Calculated properties

At the DFT-r2SCAN level, a $\mathrm{Sb_{W}}$ center in TaWSSe$_{3}$ (#156) (1 out of 4) (remark: doubtful: it includes the strain energy of another functional's geometry) shows a substitution energy E$_{sub}$ of 3.81 eV.